Simulation summary

Formula & Space group & Case & Method & Remark & Surface energy [J/m2] & experiment \\
\hline
MgZr$_{2}$Ga$_{2}$ & P4/mbm & (210) surface plane & DFT-r2SCAN & - & 1.77 & - \\
Bi3InTe6 & R3m & (11-20) surface & r²SCAN+rVV10 & - & 0.53 & - \\
antiperovskite Mn3NiN & Pm-3m & (110) surface & DFT-r2SCAN & - & 1.66 & - \\
AgSbTe & Pnma & (100) surface & DFT-r2SCAN & - & 0.21 & - \\
CrSi2-type HfSn$_{2}$ & - & (11$\bar{2}$1) surface plane & DFT-r2SCAN & - & 1.11 & - \\
La2Zn3Al6 & P-62m & (21-31) surface & DFT-r2SCAN & - & 1.29 & - \\
tin(II) sulfide & Cmcm & (010) surface plane & r²SCAN+rVV10 & - & 0.16 & - \\
BiIn$_{3}$S$_{6}$ & P2$_{1}$/m & (100) surface plane & r²SCAN+rVV10 & - & 0.37 & - \\
LiBeAs & F-43m & (111) surface & DFT-r2SCAN & may be polar & 0.63 & - \\
B-phase vanadium(IV) oxide & - & (60$\bar{1}$) surface plane & DFT-r2SCAN & - & 0.89 & - \\
TlAg2GaSe4 & I-4 & (101) surface & r²SCAN+rVV10 & - & 0.43 & - \\
NiAs-type scandium monotelluride & P6$_{3}$/mmc & (20$\bar{2}$1) surface plane & r²SCAN+rVV10 & - & 0.91 & - \\
aragonite CaCO3 & Pnma & (211) surface & DFT-r2SCAN & - & 0.60 & CaCO3 (R-3c): surface energy 0.23 J/m² (single crystal, 298 K) \\
orthorhombic molybdenum(VI) fluoride & - & (210) surface plane & r²SCAN+rVV10 & - & 0.12 & - \\
V$_{3}$Re & Fm$\bar{3}$m & (210) surface plane & DFT-r2SCAN & - & 3.27 & - \\
InGaTe$_{3}$ & Cc & (021) surface plane & DFT-PBEsol & - & 0.36 & - \\